DFT results

single Mn_Ir defect on a site 4.6 Å under the stepped (211) surface of Ir by rev-vdW-DF2 => Δz of Mn from the topmost clean-surface atoms (positive outward) -4.60 Å, off-centre displacement of the manganese atom 0.01 Å, r(Mn–nearest Ir) 2.68 Å, Bader charge on Mn 0.77 e, change in the slab's magnetic moment 1.4 μB, largest atomic displacement in the host lattice 0.05 Å
amorphous SiO2 with 4.1 OH per nm², band of the Si-O stretch of OH bonded to Si (mixed with the motion of the slab's own bonds; bend of OH bonded to Si; the lower in wavenumber of 2 such; 3 modes per cell) at the reacting site after the step O-H* + HfCl4 → O-HfCl3* + HCl, 1.5 nm² cell by r²SCAN+rVV10 (remark: one small patch, and a learned potential made the glass; the product may have lower forms) => avg. bond length (stretching bonds) 1.606 Å, Cartesian interatomic force constant along the bond 30.2 eV/Å², relative contribution of the named vibration to the band 53 %